Simulation summary

reaction Me-amd* → CH3NC(CH3)NCH2* + H* on Al/Cu-terminated η2-CuAl(001) (axes b < c < a), Me-amd: N,N'-dimethylacetamidinate | rev-vdW-DF2 (remark: not checked against measurements) | ΔrE for separately adsorbed species: 0.19 eV
the reaction Co(NO)* → Co* + NO* on Co/Si-terminated CoSi2(110) | rev-vdW-DF2 (remark: this method puts whole depositions too far uphill) | ΔrE for separately adsorbed species: -0.50 eV
CuCl* decomposition into Cu* + Cl* on aluminum-terminated θ-CuAl2(001) with 6.2 C2H5 per nm² already adsorbed, 1.46 nm² cell | optB88-vdW//rev-vdW-DF2 (remark: this method puts whole depositions too far uphill; the surface itself rearranges; the layer rearranges into a lower form than its reference; an adsorbed atom has sunk below the surface; the layer has a lower arrangement that the search missed) | ΔrE for separately adsorbed species: -0.78 eV
the reaction CH3OH* → CH3O* + H* on Ir(211) precovered with 1.6 acac per nm², 1.82 nm² cell, acac: acetylacetonate | r2SCAN+rVV10//rev-vdW-DF2 (remark: not checked against measurements; the layer has a lower arrangement that the search missed; the search may have missed a lower arrangement of the layer) | ΔrE for separately adsorbed species: -0.55 eV